Computed values

DFT-r2SCAN predicts that TcIrRbF6 (F-43m) has a site magnetic moment (max.) of 3.33 Bohr magnetons, a spontaneous magnetization of 0.00 T and an E(lowest non-FM order) − E(FM) of -24 meV per magnetic atom.

DFT-r2SCAN gives Sn7Ni2Ce2As9 (P-3m1) (remark: the magnetic order is undecided) a site magnetic moment (max.) of 0.67 Bohr magnetons, a spontaneous magnetization of 0.03 T and an absolute spin polarisation at the Fermi level of 35 %.

DFT-r2SCAN predicts that V2LiBr2Cl4 (Pnn2) has a site magnetic moment (max.) of 2.21 Bohr magnetons, a spontaneous magnetization of 0.30 T, an absolute spin polarisation at the Fermi level of 100 % and an E(lowest non-FM order) − E(FM) of 15 meV per magnetic atom.

DFT-r2SCAN gives L12 VNi3 (Pm-3m) a site magnetic moment (max.) of 1.14 Bohr magnetons, a spontaneous magnetization of 0.00 T, an absolute spin polarisation at the Fermi level of 0.0 % and an E(lowest non-FM order) − E(FM) of -18 meV per magnetic atom.